DFT results

With ωB97M-V/SMD//B3LYP-D4, we obtain for the aqueous cleavage of the Si-O bond of Si(CH3)3-OH (a cluster model of a low-k organosilicate) by OH⁻ (3 further explicit waters, etchant at 1 mol/L, associative path) (remark: this method missed its lab check) a gas-phase electronic term ΔE‡_gas of the Gibbs energy of activation at 25 °C of -47.7 kJ/mol, a continuum solvation contribution to ΔG‡ at 25 °C of 54.0 kJ/mol, a zero-point component ΔE_ZPE of the Gibbs activation energy at 25 °C of 13.1 kJ/mol, a thermal enthalpy correction to ΔG‡ (excluding ZPE) at 25 °C of -3.3 kJ/mol and an entropic barrier −TΔS‡ at 25 °C of 59.0 kJ/mol.

With r²SCAN, we obtain for cleavage along a (111) plane doped with P at Si sites in cubic Si [Fd-3m, No. 227] (7.8 P per nm² or 1 per primitive cell of the plane, neutral cell, cut between atomic planes 2.36 Å apart, with P on the relaxed surface after cleaving) (remark: may be a surface state) a vacuum-referenced binding energy of the highest occupied state of the P-bearing face of 5.49 eV.

Calculations on randomly distributed substitutional Zn on Si sites in orthorhombic titanium silicide (TiSi2) [Fddd, No. 70] (6.2 per 100 lattice sites, or 9% of the Si sites) with r2SCAN on PBEsol geometries yield a Fermi-level DOS per atom of 0.45 states/(eV atom).

Calculations on an Al_Ga-In_Ga pair in beta-Ga2O3 [C2/m, No. 12] (charge 0, on the Ga site with 6 O at 1.94 to 2.07 Å, atom: In with 6 O at 2.07 to 2.21 Å, part of the defect) with r2SCAN ΔSCF (remark: such values missed their lab check, which had only other elements) yield an In 3d BE shift referenced to the indium-on-gallium defect with charge 0 of 0.03 eV, an initial-state contribution to the In 3d core-level shift relative to substitutional In on the Ga site in charge state 0 of 0.02 eV and a final-state screening term in ΔEB(In 3d) relative to In_Ga(q = 0) of 0.01 eV.

Calculations on the point defect Sc_Ru in tetragonal Ru-Al compound Ru2Al3 [I4/mmm, No. 139] with r²SCAN (remark: not checked against measurements) yield a heat of solution of scandium (references: bulk Sc and bulk Ru) of 1.41 eV.

With HSE06, we obtain for B on C's site next to S on C's site in 4H-SiC [P63mc] (4H polytype, charge 0, spin 1/2, on the hexagonal site of C and the quasi-cubic site of C, about C1 symmetry, nucleus: S with 4 Si at 2.16 to 2.28 Å, part of the defect, 2.28 Å from the atom with the most spin) (remark: probably depends on the cell's size; the isotropic part lacks core polarization) a ³³S Fermi contact hyperfine coupling of 51.7 MHz and a ³³S axial hyperfine coupling constant b (where A∥ = a + 2b) of 1.67 MHz.

With r2SCAN+rVV10 on r2SCAN geometries, we obtain for an excess Ni atom in non-crystalline WO3 (mean over cells' lowest sites) (remark: not checked against measurements; a learned potential made the glass; charge or spin leaves the guest in some cells) a (2+/3+) thermodynamic transition level above the valence band edge of 0.61 eV.

With r2SCAN+rVV10, we obtain for a parallel bilayer of CaI2 sliding from AbC AbC to AbC BcA stacking (sites lettered from the bottom, anions in capitals) (remark: not checked against measurements) an AbC AbC-stacked interlayer binding energy of 9.52 meV Å⁻², a sliding energy barrier from AbC AbC stacking of 17.42 meV per unit cell, an interlayer sliding barrier per area (AbC AbC start) of 1.003 meV Å⁻², a barrier to interlayer sliding from the AbC BcA stacking order of 14.21 meV per unit cell and a maximum interlayer shear stress for sliding out of AbC AbC stacking of 194 MPa.